Computed values

amorphous InGaZnO4 of low density (5.24 g/cm³), Ga atom (bonded to 4 O at 1.81 to 1.88 Å) (the 3rd highest in coupling of 4 such), defect-free, quenched sample 3 / r2SCAN with semicore states (remark: such values missed their lab check; a learned potential made the glass) / quadrupole coupling C_Q of ⁷¹Ga: -13.1 MHz